Calculated properties

Formula  Symmetry  Method  Remark  Energy of mixing from AuAg2In4 and AuCu2In4 in the C2/m structure [meV/atom]
AuCuAgIn<sub>4</sub>  P1  r2SCAN+D3(BJ)-ATM  doubtful: it includes the strain energy of another functional's geometry  16.06